Calculated properties

Sr₂Au₉Al₃ (C2/c, no. 15) | DFT-r2SCAN | energy of formation: -0.57 eV/atom